In2Al4TeSe3S2, sheet
functional: LDA
remark: doubtful: it includes the strain energy of another functional's geometry
mixing enthalpy ΔH_mix with respect to In6TeSe3S2 and Al6TeSe3S2 in the same 2D structure: -16.94 meV per atom